rev-vdW-DF2 run on a 5-layer stack of BN in Ab Bc Cb Ac Ca stacking, sites lettered from the bottom, anions in capitals (remark: not checked against measurements) finished: valence band maximum relative to the vacuum above = -6.040 eV, conduction band minimum relative to the vacuum above = -1.942 eV
HSE06 on r2SCAN+rVV10 geometries run on 5L MoS2 (AbA BcB AbA CaC AbA), sites lettered from the bottom, anions in capitals (remark: not checked against measurements) finished: valence band maximum relative to the vacuum above (at Γ) = -5.743 eV, share of the valence band maximum on layer 1 from the bottom = 9 %, share of the valence band maximum on layer 2 from the bottom = 38 %, share of the valence band maximum on layer 3 from the bottom = 36 %, share of the valence band maximum on layer 4 from the bottom = 15 %, share of the valence band maximum on layer 5 from the bottom = 3 %
rev-vdW-DF2 run on 4L MoSe2 (AbA/BcB/CbC/AcA), sites lettered from the bottom, anions in capitals (remark: not checked against measurements) finished: valence band maximum relative to the vacuum above = -5.198 eV, conduction band minimum relative to the vacuum above = -4.260 eV
optB86b-vdW run on a 5-layer stack of WS2 in AbA CaC BcB CbC BaB stacking, sites lettered from the bottom, anions in capitals (remark: not checked against measurements) finished: valence band maximum relative to the vacuum above = -5.356 eV, conduction band minimum relative to the vacuum above = -4.265 eV
rev-vdW-DF2 with spin-orbit coupling run on a 4-layer stack of H-MoTe2 in AbA CaC AbA BcB stacking, sites lettered from the bottom, anions in capitals (remark: not checked against measurements) finished: valence band maximum relative to the vacuum above (at K) = -4.956 eV, share of the valence band maximum on layer 1 from the bottom = 0.00 %, share of the valence band maximum on layer 2 from the bottom = 0.00 %, share of the valence band maximum on layer 3 from the bottom = 2 %, share of the valence band maximum on layer 4 from the bottom = 98 %, conduction band minimum relative to the vacuum above (at 0.60 of the way from Γ to K) = -4.207 eV
rev-vdW-DF2 run on an antiparallel bilayer of PtS2 in AbC AcB stacking, at +2% biaxial strain, sites lettered from the bottom, anions in capitals (remark: not checked against measurements) finished: valence band maximum relative to the vacuum above = -5.960 eV, conduction band minimum relative to the vacuum above = -5.021 eV
DFT (LDA) run on a parallel bilayer of WSe2 in AbA BcB stacking, sites lettered from the bottom, anions in capitals (remark: not checked against measurements) finished: valence band maximum relative to the vacuum above = -5.252 eV, conduction band minimum relative to the vacuum above = -3.954 eV
HSE06 on r2SCAN+rVV10 geometries run on H-MoSTe on WSe2 (bilayer, AbA BaB, Te-Mo-S bottom to top), sites lettered from the bottom, anions in capitals, strained to a common lattice (remark: not checked against measurements) finished: valence band maximum relative to the vacuum above (at Γ) = -6.370 eV, share of the valence band maximum on layer 1 from the bottom = 2 %, share of the valence band maximum on layer 2 from the bottom = 98 %, conduction band minimum relative to the vacuum above (at K) = -5.127 eV, share of the conduction band minimum on layer 1 from the bottom = 100 %, share of the conduction band minimum on layer 2 from the bottom = 0.00 %
DFT (LDA) run on a parallel bilayer of InSe in AbbA BccB stacking, under a vertical pressure of 1 GPa, sites lettered from the bottom, anions in capitals (remark: not checked against measurements) finished: valence band maximum relative to the vacuum above = -5.732 eV, conduction band minimum relative to the vacuum above = -4.728 eV
optB86b-vdW run on two-quintuple-layer α-In2Se3 slab with stacking sequence AcBbA-BcCaB and both tetrahedral sides adjoining the van der Waals gap, under a vertical pressure of 2 GPa, sites lettered from the bottom, anions in capitals (remark: not checked against measurements; a layer's own planes slip at some shifts, so it may keep its form only by symmetry) finished: valence band maximum relative to the vacuum above = -6.481 eV, conduction band minimum relative to the vacuum above = -5.981 eV
DFT (LDA) run on 2D GeS (monolayer, SnS prototype), at -2% biaxial strain, relaxed from a polar start (remark: not checked against measurements) finished: valence band maximum relative to the vacuum above = -4.332 eV, conduction band minimum relative to the vacuum above = -3.499 eV
HSE06 on r2SCAN+rVV10 geometries run on antiparallel HfSe2 homobilayer with the stacking sequence AbC AcB, sites lettered from the bottom, anions in capitals (remark: not checked against measurements) finished: valence band maximum relative to the vacuum above (at Γ) = -6.034 eV, share of the valence band maximum on layer 1 from the bottom = 74 %, share of the valence band maximum on layer 2 from the bottom = 26 %, conduction band minimum relative to the vacuum above (at M) = -4.816 eV, share of the conduction band minimum on layer 1 from the bottom = 8 %, share of the conduction band minimum on layer 2 from the bottom = 92 %
DFT (LDA) run on a bilayer of WSSe (Se-W-S from the bottom) on MoSe2 in AbA BcB stacking, sites lettered from the bottom, anions in capitals, strained to a common lattice (remark: not checked against measurements) finished: valence band maximum relative to the vacuum above = -5.897 eV, conduction band minimum relative to the vacuum above = -4.777 eV
HSE06 on r2SCAN+rVV10 geometries run on a stack of MoS2, WS2 and MoS2 (bottom to top) in AbA BcB CbC stacking, sites lettered from the bottom, anions in capitals, strained to a common lattice (remark: not checked against measurements) finished: valence band maximum relative to the vacuum above (at Γ) = -5.708 eV, share of the valence band maximum on layer 1 from the bottom = 16 %, share of the valence band maximum on layer 2 from the bottom = 67 %, share of the valence band maximum on layer 3 from the bottom = 17 %, conduction band minimum relative to the vacuum above (at K) = -4.270 eV, share of the conduction band minimum on layer 1 from the bottom = 100 %
DFT (LDA) run on 180°-twisted heterobilayer of SnS2 atop ZrS2 with the stacking sequence AbC AcB, sites lettered from the bottom, anions in capitals, strained to a common lattice (remark: not checked against measurements) finished: valence band maximum relative to the vacuum above = -6.477 eV, conduction band minimum relative to the vacuum above = -5.504 eV
HSE06 on r2SCAN+rVV10 geometries run on a 3-layer stack of WSi2N4 in AbBcBbA BcCaCcB AbBcBbA stacking, sites lettered from the bottom, anions in capitals (remark: not checked against measurements) finished: valence band maximum relative to the vacuum above (at Γ) = -5.541 eV, share of the valence band maximum on layer 1 from the bottom = 43 %, share of the valence band maximum on layer 2 from the bottom = 14 %, share of the valence band maximum on layer 3 from the bottom = 43 %, conduction band minimum relative to the vacuum above (at K) = -2.956 eV, share of the conduction band minimum on layer 1 from the bottom = 0.00 %